Within HSE06 hybrid DFT, a neutral molybdenum-site vacancy (VMo) (site 5 of 5) in orthorhombic Mo12 Pt1 Si3 (Pmmm, No. 47) (32-atom supercell) is found to have a density of states within about 0.4 eV of the Fermi energy of 0.459 states/eV per atom. Within r2SCAN meta-GGA, a zinc-for-gallium substitution (ZnGa) (site 3 of 3) in monoclinic Cu6 Ga6 Y1 (C2/m, No. 12) (site fraction 1/12) is found to have a density of states within about 0.4 eV of the Fermi energy of 0.244 states/eV per atom. Within r2SCAN meta-GGA, As substituting for Si in V3Mn4Si (R-3m) (1 in 4) (remark: doubtful) is found to have a density of states within about 0.4 eV of the Fermi energy of 0.396 states/eV per atom, an electron spin polarization in an energy window around EF of -69.67 %, a total spin magnetic moment of the cell of 3.317 Bohr magnetons and a maximum site-projected spin moment of 1.268 Bohr magnetons. Within GGA-PBEsol, a neutral Sr vacancy in Sr2Ru3O8 (C2/m) (26-atom cell) is found to have a density of states within about 0.4 eV of the Fermi energy of 0.611 states/eV per atom, an electron spin polarization in an energy window around EF of 4.37 %, a total spin magnetic moment of the cell of 0.170 Bohr magnetons and a maximum site-projected spin moment of 0.449 Bohr magnetons. Within BEEF-vdW, O substituting for S in Sc2InS4 (I41/amd) (1 in 16) is found to have a density of states within about 0.4 eV of the Fermi energy of 0.331 states/eV per atom. Within r2SCAN meta-GGA, a platinum-for-iron substitution (PtFe) in D019 Fe3Ga (Pt doping level: 16.7%) is found to have a density of states within about 0.4 eV of the Fermi energy of 0.559 states/eV per atom, an electron spin polarization in an energy window around EF of -40.25 %, a total spin magnetic moment of the cell of 13.21 Bohr magnetons and a maximum site-projected spin moment of 2.818 Bohr magnetons. rhombohedral Ba2 Ca3 Sr2 (R-3m, No. 166) was studied in r²SCAN+SOC, where its density of states within about 0.4 eV of the Fermi energy equals 1.392 states/eV per atom. An arsenic-for-selenium substitution (AsSe) (site 1 of 5) in monoclinic Mo2 Nb2 S3 Se5 (Cm, No. 8) (site fraction 1/15) was studied in r²SCAN+rVV10, where its density of states within about 0.4 eV of the Fermi energy equals 0.432 states/eV per atom. monoclinic Cl2 Hf1 Te2 (C2/m, No. 12) was studied in DFT-LDA, where its density of states within about 0.4 eV of the Fermi energy equals 0.189 states/eV per atom. Within GGA-PBEsol, an arsenic-for-sulfur substitution (AsS) (6-fold site) in tetragonal Cr1 Ra1 S2 (P4/nmm, No. 129) (site fraction 1/16) is found to have a density of states within about 0.4 eV of the Fermi energy of 0.271 states/eV per atom, an electron spin polarization in an energy window around EF of 78.48 %, a total spin magnetic moment of the cell of 30.87 Bohr magnetons and a maximum site-projected spin moment of 3.281 Bohr magnetons. tetragonal Ca1 Ge1 Pt1 Si2 (I4mm, No. 107) was studied in HISS, where its density of states within about 0.4 eV of the Fermi energy equals 0.219 states/eV per atom. Within HISS, a tantalum-for-nickel substitution (TaNi) (14-fold site) in rhombohedral Ni4 Ti3 (R-3, No. 148) (site fraction 1/16) is found to have a density of states within about 0.4 eV of the Fermi energy of 0.622 states/eV per atom. Within HSE06 hybrid DFT, a lithium-for-zinc substitution (LiZn) in rhombohedral Ge2 Mg2 Sr1 Zn2 (R-3m, No. 166) (site fraction 1/8) (remark: doubtful) is found to have a density of states within about 0.4 eV of the Fermi energy of 0.168 states/eV per atom. rhombohedral Mo7 V1 (R-3m, No. 166) was studied in r2SCAN meta-GGA, where its density of states within about 0.4 eV of the Fermi energy equals 0.525 states/eV per atom. Within r2SCAN meta-GGA, a neutral native carbon interstitial (C_{i}) in tetragonal C1 Ga2 Ti6 (P4/mmm, No. 123) (36-atom supercell) is found to have a density of states within about 0.4 eV of the Fermi energy of 0.821 states/eV per atom. Experiment gives CoFe (Pm-3m) an ordered moment of 2.9 μB (for Fe). CoFe (P-6m2) was studied in r2SCAN meta-GGA, where its density of states within about 0.4 eV of the Fermi energy equals 0.979 states/eV per atom, its electron spin polarization in an energy window around EF equals -73.55 % and its maximum site-projected spin moment equals 2.757 Bohr magnetons.